First-principles data

trigonal BaSr$_{2}$As$_{2}$ (#164) by RPBE → RPBE adsorption energy of N 1.53 eV
CaLaCu4 (Imm2), (011) surface by RPBE → RPBE adsorption energy of N -0.90 eV, RPBE-calculated adsorption energy E$_{ads}$ for N$_{2}$ -0.25 eV, RPBE adsorption energy of N relative to that of N$_{2}$ -0.65 eV
monoclinic MoOsIr$_{2}$(001) surface (#10) by RPBE → RPBE adsorption energy of N -0.46 eV, RPBE adsorption energy of O 0.07 eV, ΔE_N* − ΔE_O* (RPBE) -0.53 eV
orthorhombic ZrMoCo$_{2}$Si$_{2}$ (#31) by RPBE (remark: −1.81 eV and −1.50 eV on other faces) → RPBE adsorption energy of N -1.14 eV
tetragonal Ba$_{5}$Hg$_{3}$O(001) surface (#129) by RPBE → RPBE adsorption energy of N 0.37 eV
VMnP (Pnma), (210) surface by RPBE → RPBE adsorption energy of N -1.05 eV
monoclinic LaIr$_{3}$B (#8) by RPBE → RPBE adsorption energy of N -0.72 eV
hexagonal Co$_{3}$Ga(10-10) surface (#194) by RPBE → RPBE adsorption energy of N 0.03 eV
cubic Ta$_{6}$Ni$_{8}$Be$_{15}$(111) surface (#225) by RPBE → RPBE adsorption energy of N -2.51 eV
hexagonal YNi$_{4}$In(10-10) surface (#186) by RPBE → RPBE adsorption energy of N -0.26 eV
tetragonal Ti$_{5}$AlGeSi$_{8}$(001) surface (#88) by RPBE → RPBE adsorption energy of N -0.71 eV
D019 WCo$_{3}$(0001) surface by RPBE → RPBE adsorption energy of N -0.69 eV